DFT results

tetragonal ordered Na<sub>0.5</sub>Li<sub>0.5</sub>AlTe<sub>2</sub> [I-4, No. 82] by mBEEF → reciprocal of the direction-averaged inverse hole effective mass 0.592 m_0
rhombohedral YScIn<sub>2</sub>N<sub>4</sub> [R3m, No. 160], -2% uniaxial strain along [0001] by PBEsol → calculated E<sub>g</sub>^dir 1.493 eV
rhombohedral Ba<sub>3</sub>Zn<sub>3</sub>SbAs<sub>2</sub>H<sub>3</sub> [R3, No. 146] by PBEsol → lowest q = 0 optical phonon frequency ν<sub>opt</sub> (minus sign if imaginary) 74.88 cm-1
orthorhombic HfNb<sub>2</sub>WP<sub>4</sub> [Pmm2, No. 25] by PET-OMat-S (machine-learned potential) → heat of formation -0.9 eV per atom